Computed values

- NiY2Ge (space group P21/m, no. 11): r2SCAN lowest E_f (antisite pair) 0.81 eV
- AlCu2BS4 (space group I-4, no. 82): r2SCAN lowest E_f (antisite pair) 0.45 eV
- ScInTe2 (space group R-3m): r2SCAN lowest E_f (antisite pair) 1.62 eV
- Ru2CaB2 (space group I4/mmm, no. 139): r2SCAN (remark: another defect is cheaper) lowest E_f (antisite pair) 4.21 eV
- CdCu2SiTe2Se2 (space group Fmm2, no. 42): r2SCAN+rVV10 lowest E_f (antisite pair) 0.34 eV
- Heusler Pd2MnGe (space group Fm-3m): r2SCAN lowest E_f (antisite pair) 0.35 eV
- B1 PbTe: r2SCAN+rVV10 lowest E_f (antisite pair) 2.87 eV
- Ga2NiHo (space group Cmcm, no. 63): r2SCAN lowest E_f (antisite pair) 1.11 eV
- YNiSi (space group Pnma): r2SCAN lowest E_f (antisite pair) 1.53 eV
- Sn3FeMn2 (space group Cmmm, no. 65): r2SCAN lowest E_f (antisite pair) 0.11 eV
- Mg4BaSi2 (space group P42/mnm, no. 136), elements: metals: r2SCAN lowest E_f (antisite pair) 1.76 eV
- Pt5Mn (space group Cmmm, no. 65): r2SCAN lowest E_f (antisite pair) 0.74 eV
- VGdO4 (space group I41/amd, no. 141): r2SCAN lowest E_f (antisite pair) 6.52 eV
- InPt2Se3 (space group P-3m1, no. 164): r2SCAN lowest E_f (antisite pair) 0.65 eV
- orthorhombic NiGe (space group Pnma, no. 62): r2SCAN (remark: another defect is cheaper) lowest E_f (antisite pair) 2.62 eV
- Ga4Mg7 (space group P-6m2, no. 187): r2SCAN lowest E_f (antisite pair) 0.73 eV